First-principles data

Compound  Space group  Case  Method  V/N [A^3/atom]
lanthanum gold selenide (LaAuSe2)  Pnnm, orthorhombic  -1.5% biaxial strain parallel to (010)  hybrid DFT (HSE06)  28.5
LiIn2SbS2  I-4m2  -  GAM  28.3